Computed values

Compound	Symmetry	Functional	Result
F₉K₃MnZn₂	P4/mmm	r2SCAN+U	mean Bader charge (K) 0.90 e; mean Bader charge (Zn) 1.51 e; mean Bader charge (Mn) 1.64 e; mean Bader charge (F) -0.82 e
SrCaHf2O6	Pmc21	r2SCAN	elastic constant (C11) 309 GPa; elastic constant (C12) 94.7 GPa; elastic constant (C13) 93.1 GPa; elastic constant (C22) 281 GPa; elastic constant (C23) 120 GPa; elastic constant (C33) 298 GPa
Ag₃AuZn	C2/m	r2SCAN	field gradient Vzz (Zn) 2.02 ×10²¹ V/m²; field gradient's asymmetry (Zn) 0.57; quadrupole coupling size (Zn) 5.95 MHz; highest NQR line (Zn) 1.69 MHz
rubidium hexachloroplatinate(IV) (Rb₂PtCl₆)	Fm3̄m	r2SCAN+rVV10	distance to the next valence band 0.00 eV